Computed values

BEEF-vdW predicts that Co5Ir2 (space group #12) (remark: doubtful: it includes the strain energy of another functional's geometry) has an energy of formation of 0.10 eV per atom. MACE-MPA-0 (machine-learned potential) predicts that Y8AsPS4 (space group #38) has an energy of formation of -1.58 eV per atom. r²SCAN gives LaY2RhPd2Si3 (space group #38) an energy of formation of -0.93 eV per atom. PET-OMAD-S (machine-learned potential) gives PbCdSnS3 (space group P3m1) an energy of formation of -0.52 eV per atom. mBEEF predicts that Cd7O3Te4 (space group R3m) (remark: doubtful: it includes the strain energy of another functional's geometry) has an energy of formation of -0.57 eV per atom. LDA predicts that ZnHgSSe (space group #156) has an energy of formation of -0.46 eV per atom. PBEsol predicts that SrSc2FeO6 (space group #148) has an energy of formation of -2.66 eV per atom. HSE06 gives U2RhTl8 (space group #123) (remark: doubtful: it includes the strain energy of another functional's geometry) an energy of formation of 0.16 eV per atom. OFR2 predicts that Zr2Pt2Se5Te3 (space group #156) (remark: doubtful: it includes the strain energy of another functional's geometry) has an energy of formation of -0.87 eV per atom. mBEEF gives MgCd2SnSe4 (space group Imm2) (remark: doubtful: it includes the strain energy of another functional's geometry) an energy of formation of -0.38 eV per atom. LDA gives KCaHf2O6 (space group #65) (remark: doubtful: it includes the strain energy of another functional's geometry) an energy of formation of -3.34 eV per atom. vdW-DF-cx gives BaIr2In9 (space group #191) (remark: doubtful: it includes the strain energy of another functional's geometry) an energy of formation of -0.24 eV per atom. RPA@r2SCAN predicts that Li3MoO3H3 (space group #146) (remark: doubtful: it includes the strain energy of another functional's geometry) has an energy of formation of -1.23 eV per atom. MACE-MPA-0 (machine-learned potential) gives Pd6PbSb (space group C2/m) (C2/m order) an energy of formation of -0.34 eV per atom. r2SCAN+SOC predicts that Ta2In2C (space group R-3m) has an energy of formation of -0.39 eV per atom. HSE06 gives Pb4GeS2Se3 (space group #166) an energy of formation of -0.49 eV per atom.